Calculated properties

compound	system	functional	remark	result
otherwise H-terminated Si(001)-(2×1)	reaction Cl* + H* → HCl(g) (recombinative desorption; both atoms leave one Ge atom) with both atoms from the first of two neighbouring top atoms that aren't dimerised (GeH-Cl and GeH-H), A = 2.36 nm² per surface cell	HSE06-D3(BJ)//r2SCAN+rVV10	r2SCAN+rVV10 missed its lab check on barriers	activation barrier 1.99 eV; reverse barrier (from the adsorbed products) 0.77 eV
SiO2(101) surface (α-cristobalite) bearing 4.9 OH/nm² as single silanols	reaction O-H* + P(NMe2)3 → O-P(NMe2)2* + HNMe2 (first ligand exchange), A = 1.63 nm² per surface cell	ωB97M-V//r2SCAN+rVV10	r2SCAN+rVV10 missed its lab check on barriers	activation barrier (from the adsorbed state) 1.25 eV; transition-state energy (relative to the separated reactants) 0.33 eV; reverse barrier (from an intermediate) 1.43 eV; overall barrier (largest rise from any state to a later one, desorption included) 1.25 eV